We ran one-shot HSE06 on r²SCAN+rVV10 orbitals and geometries on a freestanding HfO₂ membrane with (010) faces and 6 cation layers, derived from the polar oIII polymorph (Pca2_1) (clean (2×1) slab, [001] polar axis) (remark: not checked against measurements; the k-mesh can miss a band edge) and found that its depth of the valence band maximum below the higher of the two surface vacuum levels is 8.90 eV, its ionisation potential referenced to the lower of the two faces' vacuum levels is 8.87 eV, its χ (face with higher E_vac) is 3.35 eV, its electron affinity E_ea of the termination with the lower vacuum energy is 3.31 eV and its calculated bandgap energy (counting any surface states) is 5.56 eV. We ran HSE06 on r²SCAN+rVV10 geometries on an m-ZrO₂ (010) slab in vacuum (P21/c, 6 cation layers) (each face losing 2 O per 27 Å² and gaining 2 F for every O lost) (remark: this method missed its lab check; the k-mesh can miss a band edge) and found that its ionisation energy from the bulk band edge (mean of both faces) is 9.87 eV. We ran r²SCAN+rVV10 on an m-Hf₀.₅Zr₀.₅O₂ (111) slab in vacuum (P21/c, 5 cation layers) (hafnium planes alternating with zirconium planes, each surface having 4 oxygen atom(s) per 49 Å² cell replaced with 2 fluorine atoms apiece) (remark: the same calculation in HSE06 missed its lab check; the k-mesh can miss a band edge) and found that its E_vac − E_VBM(bulk) on the side with the higher vacuum level is 9.87 eV and its IP (bulk VBM, lower-vacuum-level side) is 9.66 eV.